[WC] wurtzite MgSe: calculated Eg^dir = 2.554 eV; vs measured: MgSe (zinc blende, F-43m): band gap 4.05 eV (300 K)
[rev-vdW-DF2] TeAsBr (space group C2/m): calculated electronic band gap = 0.3 eV
[r2SCAN meta-GGA] CMn2 (space group P6_3/mmc), on the lattice of Mn2N: average nearest-neighbour interatomic distance = 1.954 angstrom, average distance from the C site to its 6 nearest neighbors = 1.954 angstrom
[r2SCAN meta-GGA] IrLa4O7 (space group C2/m), -3% uniaxial strain along [010]: density of states N(E) averaged over approximately EF ± 0.4 eV = 0.131 states/eV per atom, energy difference ΔE with respect to the unstrained lattice = 11.43 meV atom⁻¹, σ (uniaxial, tension positive) = -7.888 GPa
[TASK] AgAuGa2S4 (space group P222_1): directional harmonic mean hole mass ⟨1/mh*⟩⁻¹ = 0.581 m0
[PET-OMAD-S (machine-learned potential)] ordered InAs0.8Sb0.2 (space group R-3m): formation energy from the elements = 0.0 eV atom⁻¹
[PET-OMat-S (machine-learned potential)] ZnPb4Te2Se3 (space group Cm): formation energy from the elements = -0.4 eV atom⁻¹
[DFT (PBEsol)] NaLuAg2Cl6 (space group R3), at 6 GPa (remark: doubtful): directional harmonic mean hole mass ⟨1/mh*⟩⁻¹ = 1.369 m0, speed of sound (shear waves, polycrystal) = 0.749 km/s, elastic Debye temperature θD = 92.09 K
[SevenNet-l3i5 (machine-learned potential)] MnFe8Ni3 (space group Pmmm), at 5 GPa: V/N = 11 Å^3/atom
[r2SCAN meta-GGA] Cd7Ir3 (space group Im-3m): a-axis length = 9.442 angstrom, density = 10.76 g/cm^3, average nearest-neighbour interatomic distance = 2.759 angstrom
[MACE-MPA-0 (machine-learned potential)] CoNi4Fe3 (space group I4/mmm): compression modulus = 196 GPa
[MGGAC] As2BaCo6 (space group P4/mmm), +2.4% biaxial strain in the (001) plane: density of states N(E) averaged over approximately EF ± 0.2 eV = 0.546 states/eV per atom, spin polarization around the Fermi energy = -28.59 %, largest single-site spin moment (m_max) = 2.125 Bohr magnetons
[DFT (PBEsol)] IrMo8 (space group I4/mmm): formation energy from the elements = 0.1 eV atom⁻¹
[HSE06 hybrid DFT] Na2HgSiSe3Te (space group Cm): calculated Eg^dir = 1.850 eV
[BEEF-vdW] AsBiOS2 (space group P4/nmm): formation energy from the elements = -0.6 eV atom⁻¹
[DFT (PBEsol)] CuO3Pr (space group R-3c), +1.12% shear strain between [11-20] and [0001]: density of states N(E) averaged over approximately EF ± 0.2 eV = 1.583 states/eV per atom, spin polarization around the Fermi energy = 75.09 %, largest single-site spin moment (m_max) = 1.504 Bohr magnetons, energy difference ΔE with respect to the unstrained lattice = 0.238 meV atom⁻¹, σ_shear = 0.615 GPa